Computed values

8-formula-unit anatase TiO2 cell containing 4 F_O and 1 titanium vacancy (V_Ti), most stable ordering identified (P2), optimized at zero stress, undistorted anatase axes labeled so that a ≤ b, single-domain state at 0 K and fixed strain / r2SCAN+rVV10 with PBEsol's Born charges and ε∞ (remark: this method missed its lab check) / mean static permittivity 43.2 / static permittivity along a 54.6 / static permittivity along b 54.6 / static permittivity along c 20.6
tetragonal (P42/nmc) Hf0.5Zr0.5O2 with Se on 3.12% of the anion sites, unstressed, disorder represented by a single Hf16Zr16O62Se2 quasirandom cell / DFT (LDA) (remark: the same calculation in r2SCAN+rVV10 missed its lab check; the tetragonal cell is distorted, and is tetragonal only on average; functionals disagree widely) / mean static permittivity (at fixed strain) 31.3 / lowest principal static permittivity (at fixed strain) 20.8 / middle principal static permittivity (at fixed strain) 35.4 / highest principal static permittivity (at fixed strain) 37.7
Hf0.5Zr0.5O2 (monoclinic, P21/c), lattice-matched to the polar phase's (111) plane under 0% biaxial strain, own minimum-energy orientation, cation disorder from a single Hf16Zr16O64 SQS / r2SCAN+rVV10 (remark: not checked against measurements; the monoclinic phase is strongly distorted) / mean static permittivity (at fixed strain) 25.2 / static permittivity normal to the film (at fixed strain, with its long axis at about 55° to the film's normal, its twofold axis at about 55° to the film's normal and the normal within its acute angle) 21.6 / mean optical permittivity 4.71 / lowest principal static permittivity (at fixed strain) 16.0 / middle principal static permittivity (at fixed strain) 23.5 / highest principal static permittivity (at fixed strain) 36.1
tetragonal (P42/nmc) HfO2:Pb with Pb at a cation-site fraction of 9.38% and compensating V_O at an O-site fraction of 4.69%, unstressed, disorder represented by a single Hf29Pb3O61 quasirandom cell / DFT (LDA) (remark: the same calculation in r2SCAN+rVV10 missed its lab check; the tetragonal cell is distorted, and is tetragonal only on average) / mean static permittivity (at fixed strain) 28.5 / lowest principal static permittivity (at fixed strain) 23.8 / middle principal static permittivity (at fixed strain) 28.5 / highest principal static permittivity (at fixed strain) 33.2
Ti-alloyed polar Pca2₁ Hf0.5Zr0.5O2 with Ti on 3.12% of cation sites, unstressed, disorder represented by a single Zr16Hf15TiO64 quasirandom cell / r2SCAN+rVV10 / mean static permittivity (at fixed strain) 24.1 / static permittivity along the long axis a (at fixed strain) 21.0 / static permittivity along b (at fixed strain) 26.2 / static permittivity along the polar axis c (at fixed strain) 25.2
Ruddlesden-Popper-type Sr4Ti3O10, (001) film at +1% biaxial strain, space group Fmm2, the ideal Ruddlesden-Popper cell's axes a ≤ b, single domain at 0 K and fixed strain / r2SCAN+rVV10 with PBEsol's Born charges and ε∞ (remark: this method missed its lab check; functionals disagree on whether it's polar; the cell is polar, so this may be a frozen ferroelectric's response) / mean static permittivity 242 / static permittivity normal to the film 33.6 / static permittivity along a 346 / static permittivity along b 346 / static permittivity along c 33.6
perovskite cell of 8 SrHfO3 units with 2 of its strontium atoms replaced by calcium, one quasi-random atomic arrangement, lattice vectors frozen at their stress-free values, symmetry P21/m, pseudo-cubic axes a, b, c from shortest to longest, one domain at 0 K / DFT-PBEsol (remark: the same calculation in r2SCAN+rVV10 missed its lab check) / mean static permittivity 30.4 / static permittivity along a 33.7 / static permittivity along b 30.8 / static permittivity along c 26.7
m-phase Hf0.5Zr0.5O2 (P21/c) with a cerium content of 6.25% of all cations, lattice-matched to the polar phase's (111) plane under +1% biaxial strain, own minimum-energy orientation, cation disorder from a single Hf15Zr15Ce2O64 SQS / DFT-PBEsol (remark: not checked against measurements) / mean static permittivity (at fixed strain) 21.8 / static permittivity normal to the film (at fixed strain, with its long axis at about 55° to the film's normal, its twofold axis at about 55° to the film's normal and the normal within its obtuse angle) 23.0 / mean optical permittivity 5.49 / lowest principal static permittivity (at fixed strain) 19.0 / middle principal static permittivity (at fixed strain) 22.4 / highest principal static permittivity (at fixed strain) 23.9
perovskite-phase SrTiO3 with La occupying 3 of the Sr sites and Al occupying 3 of the Ti sites in 8 formula units, one quasi-random atomic arrangement, lattice vectors frozen at their stress-free values, symmetry P1, pseudo-cubic axes a, b, c from shortest to longest, one domain at 0 K / DFT-PBEsol (remark: the same calculation in r2SCAN+rVV10 missed its lab check; a very soft mode makes the permittivity uncertain along one axis; omits the quantum motion that keeps real SrTiO3 non-polar) / mean static permittivity 106 / static permittivity along a 101 / static permittivity along b 169 / static permittivity along c 47.2
Hf0.5Zr0.5O2 with the monoclinic P21/c structure and dual cation substitution by Al (12.5%) and Nb (12.5%), unstressed, disorder represented by a single Hf12Zr12Al4Nb4O64 quasirandom cell / DFT-r2SCAN / mean static permittivity (at fixed strain) 20.5 / lowest principal static permittivity (at fixed strain) 17.1 / middle principal static permittivity (at fixed strain) 21.2 / highest principal static permittivity (at fixed strain) 23.2
tetragonal (P42/nmc) ZrO2 with Mg on 3.12% of the cation sites and compensating vacancies on 1.56% of the O sites, clamped to the polar phase's (001) plane at -3% biaxial strain, in its own lowest orientation, one quasi-random Zr31MgO63 cell / DFT-r2SCAN (remark: the same calculation in r2SCAN+rVV10 missed its lab check) / mean static permittivity (at fixed strain) 42.5 / static permittivity normal to the film (at fixed strain, with its fourfold axis along the film's normal) 18.5 / lowest principal static permittivity (at fixed strain) 18.5 / middle principal static permittivity (at fixed strain) 49.1 / highest principal static permittivity (at fixed strain) 60.0
m-phase ZrO2 (P21/c) with a germanium content of 25% of all cations, unstressed, disorder represented by a single Zr24Ge8O64 quasirandom cell / DFT-HSE06 (remark: the monoclinic phase is strongly distorted) / mean static permittivity (at fixed strain) 20.6 / lowest principal static permittivity (at fixed strain) 16.1 / middle principal static permittivity (at fixed strain) 20.6 / highest principal static permittivity (at fixed strain) 25.2
rutile-based superlattice of TiO2 and GeO2 layered parallel to the (001) plane, single-domain P21/c phase at 0 K, repeating sequence of 2 and 1 cation layers, strain clamped at the stress-free state, undistorted rutile axes with a ≤ b / DFT-PBEsol (remark: the same calculation in r2SCAN+rVV10 missed its lab check; undoped rutile TiO2 comes out much too soft) / mean static permittivity 60.1 / static permittivity normal to the layers 54.2 / static permittivity along a 68.1 / static permittivity along b 57.9 / static permittivity along c 54.2
orthorhombic (oIII, Pca2_1) Hf0.5Zr0.5O2 with 1.56% of its oxygen sites left vacant without charge compensation, unstressed, disorder represented by a single Hf16Zr16O63 quasirandom cell / DFT-r2SCAN (remark: not checked against measurements) / mean static permittivity (at fixed strain) 23.6 / mean optical permittivity 5.07 / static permittivity along the long axis a (at fixed strain) 20.7 / static permittivity along b (at fixed strain) 25.6 / static permittivity along the polar axis c (at fixed strain) 24.6
anatase TiO2 with 4 Al for Ti and 4 Sb for Ti in 8 formula units, lowest arrangement found, stress-free, space group P2/c, the ideal anatase cell's axes a ≤ b, single domain at 0 K and fixed strain / DFT-PBEsol (remark: the same calculation in r2SCAN+rVV10 missed its lab check) / mean static permittivity 9.35 / static permittivity along a 9.78 / static permittivity along b 9.78 / static permittivity along c 8.48
tetragonal (P42/nmc) ZrO2:Ga,F with Ga at a cation-site fraction of 12.5% and F at an anion-site fraction of 6.25%, unstressed, disorder represented by a single Zr28Ga4O60F4 quasirandom cell / r2SCAN+rVV10 (remark: this method missed its lab check; the tetragonal cell is distorted, and is tetragonal only on average) / mean static permittivity (at fixed strain) 33.2 / lowest principal static permittivity (at fixed strain) 18.4 / middle principal static permittivity (at fixed strain) 40.1 / highest principal static permittivity (at fixed strain) 41.3
a (001) superlattice of anatase TiO2 and HfO2, 2 and 2 cation planes in turn, stress-free, space group P21/m, the ideal anatase cell's axes a ≤ b, single domain at 0 K and fixed strain / DFT-PBEsol (remark: the same calculation in r2SCAN+rVV10 missed its lab check) / mean static permittivity 30.7 / static permittivity normal to the layers 17.3 / static permittivity along a 52.0 / static permittivity along b 22.5 / static permittivity along c 17.5
polar orthorhombic (Pca21) Hf0.5Zr0.5O2 with Sc on 6.25% of the cation sites and W on 3.12% of the cation sites, unstressed, disorder represented by a single Zr15Hf14Sc2WO64 quasirandom cell / DFT-PBEsol / mean static permittivity (at fixed strain) 25.0 / static permittivity along the long axis a (at fixed strain) 21.8 / static permittivity along b (at fixed strain) 27.5 / static permittivity along the polar axis c (at fixed strain) 25.7
tetragonal (P42/nmc) HfO2 with In on 12.5% of the cation sites and Ta on 12.5% of the cation sites, stress-free, one quasi-random Hf24In4Ta4O64 cell / DFT (LDA) (remark: the same calculation in r2SCAN+rVV10 missed its lab check; the tetragonal cell is distorted, and is tetragonal only on average) / mean static permittivity (at fixed strain) 39.5 / lowest principal static permittivity (at fixed strain) 18.2 / middle principal static permittivity (at fixed strain) 44.2 / highest principal static permittivity (at fixed strain) 56.1
Ba-doped m-ZrO2 (P21/c), 3.12 cat% Ba, with 1.56% compensating O vacancies, lattice-matched to the polar phase's (001) plane under -3% biaxial strain, own minimum-energy orientation, cation disorder from a single Zr31BaO63 SQS / DFT (LDA) (remark: not checked against measurements) / mean static permittivity (at fixed strain) 18.7 / static permittivity normal to the film (at fixed strain, with its long axis along the film's normal and its twofold axis in the film's plane) 16.4 / mean optical permittivity 5.35 / lowest principal static permittivity (at fixed strain) 16.1 / middle principal static permittivity (at fixed strain) 19.5 / highest principal static permittivity (at fixed strain) 20.5
rutile TiO2, (100) film at 0% biaxial strain, space group P42/mnm, the ideal rutile cell's axes, single domain at 0 K and fixed strain / DFT (LDA) (remark: the same calculation in r2SCAN+rVV10 missed its lab check; undoped rutile TiO2 comes out much too soft) / mean static permittivity 242 / static permittivity normal to the film 195 / static permittivity along a 195 / static permittivity along b 196 / static permittivity along c 336
tetragonal (P42/nmc) ZrO2 with Al on 6.25% of the cation sites and V on 6.25% of the cation sites, stress-free, one quasi-random Zr28Al2V2O64 cell / r2SCAN+rVV10 (remark: this method missed its lab check; the tetragonal cell is distorted, and is tetragonal only on average) / mean static permittivity (at fixed strain) 30.7 / lowest principal static permittivity (at fixed strain) 19.7 / middle principal static permittivity (at fixed strain) 34.7 / highest principal static permittivity (at fixed strain) 37.6
polar Pca2₁ phase of ZrO2 with 6.25 cat.% Ga and compensating vacancies on 1.56% of O sites, (111) film, 0% biaxial strain, one Zr30Ga2O63 SQS / DFT-r2SCAN (remark: not checked against measurements) / mean static permittivity (at fixed strain) 28.8 / static permittivity normal to the film (at fixed strain) 30.5 / mean optical permittivity 4.96 / static permittivity along the long axis a (at fixed strain) 21.5 / static permittivity along b (at fixed strain) 28.9 / static permittivity along the polar axis c (at fixed strain) 36.2
polar orthorhombic (Pca21) Hf0.5Zr0.5O2 with In on 12.5% of the cation sites and Nb on 12.5% of the cation sites, stress-free, one quasi-random Hf12Zr12In4Nb4O64 cell / r2SCAN+rVV10 / mean static permittivity (at fixed strain) 24.5 / static permittivity along the long axis a (at fixed strain) 21.3 / static permittivity along b (at fixed strain) 26.4 / static permittivity along the polar axis c (at fixed strain) 25.9